Calculated properties

compound; space group; system; functional; remark; result
I_Ni in NiSi(111) (Ni/Si-terminated, site depth 4.0 Å); -; axes chosen so that b < a < c; r2SCAN+rVV10 on rescaled rev-vdW-DF2 geometries; "the same calculation in rev-vdW-DF2 missed its lab check on pure metals; metastable, as a structure with a displaced host atom lies over 1 eV lower"; energy to replace nickel with iodine, using ferromagnetic solid nickel and gas-phase HI minus ½ H₂ as reservoirs 6.55 eV
amorphous InGaZnO4 (cooled at 270 K/ps); -; O atom (bonded to 3 In and 1 Ga at 1.92 to 2.39 Å), defect-free, quenched sample 1; LAK on r2SCAN geometries; "such values missed their lab check; a learned potential made the glass"; ¹⁷O quadrupolar coupling constant C_Q 1.80 MHz
CH₃NCHC(CH₂)O* → CH₃NCC(CH₂)O* + H* step on the Ni-terminated δ-Ni₂Si(100) slab (axes b < a < c); -; -; optB88-vdW//rev-vdW-DF2; not checked against measurements; energy of reaction with all species adsorbed separately 0.81 eV
clean Ru(0001); -; "reaction HfCl4 → HfCl3* + Cl* at a full inhibitor layer of C6H6 (bound by C6H6 → C6H6*; 2.5 per nm²), surface cell area 1.57 nm², p = 10 Pa"; transition-state theory on optB88-vdW//r2SCAN+rVV10; "not checked against measurements; the inhibitors move aside, over an unknown barrier; with estimated vibrations"; "Arrhenius activation energy of the reaction from the adsorbed state at 250 °C 1.03 eV; log10 of the rate constant from the adsorbed state in s⁻¹ at 250 °C 2.1; log10 of the backward rate constant (s⁻¹) at 250 °C 8.7; lg(rf / s⁻¹) per site, reverse reaction excluded, T = 250 °C -5.6"
SiH(NMe2)3 adsorbed on fluorinated monoclinic HfO2(001), with 7.6 bridging F per nm²; -; non-dissociative adsorption, θ = 0.95 nm⁻²; HSE06-D3//r2SCAN+rVV10; "not checked against measurements; partly dissociated, with a bond stretched by over 18%; one of several forms of this termination; the surface is metastable, as it has a lower form"; adsorbate binding energy Eb (more negative = stronger binding) -1.79 eV
an interstitial N2 molecule in amorphous In-Ga-Zn oxide (In:Ga:Zn = 3:1:1); -; Fermi level at the conduction band minimum, against N2 gas; DFT-HSE06; "a learned potential made the glass; not checked against measurements; without dispersion"; σ(E_f) across void-adjacent sites for q = 0 0.44 eV
a-SiO₂ surface at a coverage of 4.1 OH/nm²; -; "band of the bend of OH bonded to Si (the lower in wavenumber of 2 such; one mode per cell) at the reacting site before the step O-H* + O-Hf(NEtMe)3* → (O)2Hf(NEtMe)2* + HNEtMe (earlier: Hf(NEtMe)4 binds at O-H and loses NEtMe as HNEtMe), slab model with a cell area of 1.5 nm²"; DFT-PBEsol; "not checked against measurements; one small patch, and a learned potential made the glass"; out-of-plane IR intensity per cell 28 km/mol
fcc Ca; Fm-3m; averaged over orientations, single crystal with fully diffuse surfaces; r2SCAN + a Boltzmann size-effect model; -; "ρ_film (5 nm, 295 K) 17.2 μΩ-cm; ρ_film (10 nm, 295 K) 12.0 μΩ-cm; ρ_film (20 nm, 295 K) 9.11 μΩ-cm; ρ_film (50 nm, 295 K) 7.21 μΩ-cm"
dissociation of adsorbed SiHN(CH₃)₂ into SiN(CH₃)₂* and H* on Si-terminated TaSi₂(101̄2); -; -; rev-vdW-DF2; not checked against measurements; energy of reaction with all species adsorbed separately -0.08 eV
gas-phase dissociative ionization e⁻ + BMe2(O2CH) → BMe2⁺ + O2CH + 2 e⁻; -; -; PBE0-D3(BJ)//ωB97X-D3(BJ); not checked against measurements; thermochemical threshold Eth(0 K) 11.54 eV
reaction Rh(acac)(cod)* + O* → Rh(cyclo[CH2CH2CHCHCH2CHCHCH])(acac)* + OH* on Rh(211); -; acac: acetylacetonate, cod: 1,5-cyclooctadiene; rev-vdW-DF2; this method puts whole depositions too far uphill; energy of reaction with all species adsorbed separately -1.45 eV
Si(100)-(2×1), with one NH2 and one H on each dimer, and every NH2 on the same side of the row; -; Si atom (bonded to H and 3 Cl, and to N of the surface) of intact adsorbed SiHCl3, coverage 0.85 per nm²; PBEsol ΔSCF on r2SCAN+rVV10 geometries; its lab check passed, but had no case like this; "Si 2p3/2 binding energy (referenced to the vacuum level of the adsorbate-free surface, calibrated to one measured line) 106.46 eV; silicon 2p3/2 core-electron binding energy shift (ΔCEBE) from the same level in the substrate 3.07 eV"
acetone adsorbed on fluorinated α-Al2O3(0001), with 15.3 bridging F per nm²; -; non-dissociative adsorption, θ = 0.73 nm⁻²; r2SCAN+rVV10; not checked against measurements; adsorbate binding energy Eb (more negative = stronger binding) -0.34 eV
Mg ad-cluster of 5 atoms on W(110); -; unreacted on the surface; DFT-PBEsol; the same calculation in r2SCAN+rVV10 missed its lab check; energy of the heaped or upright form less the flat-lying form 1.46 eV
the aqueous equilibrium [TaO(OH)3(H2O)2] + C6H8O7 ⇌ [Ta(C6H6O7)(OH)3(H2O)] + 2 H2O; -; ligand, in any protonation state: citrate; PBE0-D3(BJ)/SMD//B3LYP-D4 with no outer waters; not checked against measurements, and ωB97M-V/SMD's mean absolute error on binding constants is 8.1 log units; log K value for the reaction at 25 °C 14.0
ZB GaAs; -; Cu_Ga, defects of charge -2, ignoring scattering from mobile carriers; PBEsol (partly with r2SCAN force constants) + T-matrix and Boltzmann transport; "the same calculation in r2SCAN missed its lab check on dopants that give free carriers; the defect's scattering is probably a little low; the change in the bonds probably reaches beyond the atoms calculated"; critical defect concentration for a 10% drop in κL at room temperature 5.4e+19 cm⁻³
ScPt2In; Fm-3m; r2SCAN structure; r2SCAN+SOC + Boltzmann transport with a constant mean free path; "not checked against measurements; the lattice has imaginary phonons at 295 K in one or more functionals"; "orbital magnetoresistance with the field perpendicular to the current (three-axis average, field × mean free path = 100 T nm) 0.94 %; orbital magnetoresistance with the field perpendicular to the current (three-axis average, field × mean free path = 1000 T nm) 30 %; orbital LMR at B × MFP = 100 T nm (mean of three axes) 0.34 %; orbital LMR at B × MFP = 1000 T nm (mean of three axes) 9.6 %"
surface reaction CH₃NCH_ads → CH₃NC_ads + H_ads on IrAl(110), Al/Ir termination; -; -; optB88-vdW//rev-vdW-DF2; the same calculation in rev-vdW-DF2 missed its lab check; intrinsic activation energy of the surface step, from the adsorbed reactant 1.15 eV
Ge–N bond scission in Ge(OH)₃-NH₂ (oxidized Ge nitride surface cluster) by aqueous HF in the presence of H₃O⁺; -; 3 additional explicit water molecules, 1 M preassociated etchant, associative pathway; B3LYP-D4/C-PCM; this method missed its lab check; Gibbs free energy rise ΔG (25 °C, between the two barrier-defining points of ωB97M-V) 54.0 kJ/mol
dissociation of adsorbed SiBr₃Cl into SiBr₂Cl* and Br* on Si-terminated Mo₃Si(110); -; -; harmonic transition-state theory on RPBE//rev-vdW-DF2; "DFT didn't follow the whole path; the reactant is unbound in this method, so this means little"; "log10(k1/s⁻¹), forward step, T = 200 °C 10.4; log10(k1/s⁻¹), forward step, T = 300 °C 10.7; log10(k1/s⁻¹), forward step, T = 400 °C 11.0"
trigonal Te; -; F_Te, each chemical potential set to the energy per atom of the pure element; rev-vdW-DF2 with HSE06 band edges; "an unsure finite-size correction; not checked against measurements"; "formation energy ΔEf with the Fermi level at the center of the bandgap -1.56 eV; thermodynamically stable charge state at EF = E_VBM + Eg/2 -1 e"
OsSi; Pm-3m; -; r2SCAN+SOC + Boltzmann transport; the same calculation in r2SCAN missed its lab check; "ρph(295 K) 6.69 μΩ-cm; ρph(373 K) 8.57 μΩ-cm; ρph(673 K) 15.3 μΩ-cm"
acac adsorbed on Ir(211); -; acac: acetylacetonate; rev-vdW-DF2; -; "nearest surface Ir distance from adsorbate C 2.11 angstrom; nearest surface Ir distance from adsorbate O 2.01 angstrom; longest intra-adsorbate C-C bond length 1.50 angstrom; longest C-O bond length in the adsorbate 1.36 angstrom"
fragmentation pathway [C₂H₃]⁺ → CH₂C + [H]⁺ (gas phase); -; parent molecule: vinyl radical; ωB97M-V//ωB97X-D3(BJ); not checked against measurements; D(0 K) 8.24 eV
Si at the Σ11 (113)[11̄0] STGB of Cu (fcc); -; substitutional at Cu site, 3.14 solute atoms/nm²; DFT-r2SCAN; -; "d_min(Si-Cu) 2.37 angstrom; net atomic charge of the Si solute from Bader analysis 0.13 e; grain boundary expansion relative to the clean boundary, measured along the boundary normal 0.00 angstrom"
O vacancy in amorphous In–Ga–O with a cation ratio In:Ga of 1:2; -; number of atoms: 180, sample index: 1, Fermi level: CBM, reference: ½O₂; DD-PBE0; "a learned potential made the glass; not checked against measurements; corrected for the glass's own relaxation"; formation energy at the most stable site in charge state +2 2.96 eV
Cl on the O site of o-Hf₀.₅Zr₀.₅O₂ sandwiched between TiN(111) electrodes having 5.6 more O per nm²; -; 1.5 Å from the outermost electrode layer at interface 1, site with 2 Hf + 3 Ti nearest neighbours, areal density 6.3×10¹³ cm⁻²; DFT-HSE06; "one site in one model; run without spin; only its sign was checked against measurements"; electron barrier shift (positive for an increase in effective work function) -0.10 eV
free-standing (001) slab of polar orthorhombic (Pca21) HfO₂ with 6 cation layers; -; c-axis polarization, 1×2 cell (52 Å²) containing 1 O vacancy and 1 Ca in place of Hf, the dopants in the outermost cation plane on the P− side, with 2 OH⁻ adsorbed on P+ and 2 H⁺ on P−; r2SCAN+rVV10; not checked against measurements; "mean Ca ECoN 4.8; ⟨d_bond⟩ of Ca 2.299 angstrom; mean net atomic charge of Ca from Bader analysis 1.62 e; separation of the closest Ca–V_O pair 2.08 angstrom; mean change of the bond vectors well away from the dopants 0.01 angstrom"
electron-impact cracking of WFCl₃ gas to WFCl₂⁺ + Cl + 2e⁻; -; -; r2SCAN-D4//ωB97X-D3(BJ); "not checked against measurements; a ground state's spin is unsure"; thermochemical threshold Eth(0 K) 12.09 eV
HfZrO4; Pc; Cu on Hf's site, polar orthorhombic phase, Hf and Zr in alternate (001) planes, charge 0, spin 3/2, about C1 symmetry, nucleus: O with 1 Cu at 2.05 Å, 2 Zr at 2.13 to 2.33 Å and 1 Hf at 2.24 Å, 2.05 Å from the atom with the most spin; r2SCAN on HSE06 geometries; "a lower, rearranged state exists; in a test radical the isotropic part was over 25% off the all-electron value"; "¹⁷O isotropic hyperfine coupling constant -17.7 MHz; ¹⁷O axial hyperfine parameter b with A∥ = a + 2b -8.46 MHz"
second transition state in the aqueous cleavage of the Si-C bond of Si(CH2SiH3)F2-CH2SiH3 (a cluster model of SiC or SiCO) by acid hydrolysis with H3O⁺; -; "3 further explicit waters, etchant at 1 mol/L, direct path with no adduct; at this point: Si-O forms, Si-C breaks and H transfer"; B3LYP-D4/C-PCM; -; "d(Si–C) for the bond to the leaving group 1.920 angstrom; abs(ν_imag) 39 cm⁻¹; bond-forming Si–O distance 3.158 angstrom; angle between the incoming and leaving groups at the reaction center 78 deg"
Ge-terminated Si(001)-(2×1), clean apart from the reaction site, with Ge as the top atomic layer; -; "reaction PH* → P* + H* (decomposition of an adsorbed fragment; the group's H moves to a surface Ge atom that is two bonds from its site) bridging the two atoms of one dimer (Ge and Ge), 2.36 nm² simulation cell"; rev-vdW-DF2//r2SCAN+rVV10; not checked against measurements; reaction energy (negative = exothermic) 0.31 eV